First-principles data

rev-vdW-DF2 gives I adatom overlayer on Ni/Si-terminated NiSi(111) (lateral cell area: 1.16 nm²) a surface work function at 3.5 adsorbates/nm² of 4.93 eV, a layer-averaged Bader charge of the adsorbates at a surface density of 3.5 nm⁻² of -0.37 e, a surface work function at 4.3 adsorbates/nm² of 4.87 eV, a layer-averaged Bader charge of the adsorbates at a surface density of 4.3 nm⁻² of -0.36 e, a surface work function at 5.2 adsorbates/nm² of 4.92 eV and a layer-averaged Bader charge of the adsorbates at a surface density of 5.2 nm⁻² of -0.36 e. HSE06 (partly with r2SCAN force constants) + T-matrix and Boltzmann transport gives the Niᵢ defect in hexagonal gallium mononitride (charge state +2, 2 unpaired electrons, free-carrier scattering neglected, defect concentration 1 × 10²⁰ cm⁻³, directionally averaged) (remark: the same calculation in r2SCAN missed its lab check on dopants that give free carriers; the defect's scattering is probably a little low; leaves out scattering by the defect's spin or reorientation) a κph at 300 K for a 20 nm phonon-boundary scattering length of 14.8 W/mK, a κph at 300 K for a 100 nm phonon-boundary scattering length of 30.6 W/mK and a κph at 300 K for a 1000 nm phonon-boundary scattering length of 62.0 W/mK. optB88-vdW//rev-vdW-DF2 predicts that Cu(Me-amd) adsorbed on Cu(111) (Me-amd: N,N'-dimethylacetamidinate) (remark: the same calculation in rev-vdW-DF2 missed its lab check on binding energies) has a harmonic free energy of adsorption at 10 Pa and 200 °C of -1.51 eV, a harmonic free energy of adsorption at 10 Pa and 300 °C of -1.20 eV and a harmonic free energy of adsorption at 10 Pa and 400 °C of -0.88 eV. GGA-PBEsol predicts that the Ru_Ag defect in fcc metallic silver has a solute local moment of 0.0 Bohr magnetons and a total magnetization change on defect formation of 0.0 Bohr magnetons. r2SCAN ΔSCF on r2SCAN+rVV10 geometries gives an O atom (in a molecule with no bond to the surface; bonded to C; accepting 2 H bonds from O) of intact adsorbed CF3COOH on α-cristobalite SiO₂(101) surface with 4.9 single silanol groups per nm² (adsorbed at a surface density of 0.61 × 10¹⁴ per cm²) (remark: not checked against measurements) an O 1s binding energy minus that of O bonded to C in gaseous CF₃COOH of -0.56 eV, an O 1s BE shift, initial-state part (reference: O bonded to C in gas-phase CF₃COOH) of 0.48 eV and a final-state relaxation contribution to the O 1s chemical shift from oxygen bonded to carbon in the free CF₃COOH molecule of -1.04 eV. ωB97X-D3(BJ) gives gaseous W(SiHCl2)F5 a dipole moment μ of 1.29 D. rev-vdW-DF2 gives decomposition of surface-bound Mo((CH₃)₃CN) to adsorbed Mo and adsorbed (CH₃)₃CN on molybdenum (111) (remark: this method missed its lab check) a transition-state energy relative to the adsorbed reactant of 0.83 eV. r2SCAN ΔSCF on r2SCAN+rVV10 geometries predicts that a surface Ti atom (bonded to 6 Si, and to 2 F of the adsorbate; level with the adsorbate-free surface's top heavy atom) beside intact adsorbed MoF6 on clean C54 TiSi₂(001) surface (adsorbed at a surface density of 0.64 × 10¹⁴ per cm²) (remark: its lab check passed, but had no case like this; the thin slab distorts; the surface is metastable, as it has a lower form; partly dissociated, with a bond stretched by over 18%; its calibration, in a metal, may not carry over; at best metastable, as a reacted form is lower; a bond of the surface opens) has a BE(Ti 2p3/2) relative to the Fermi edge with single-line experimental calibration of 454.34 eV.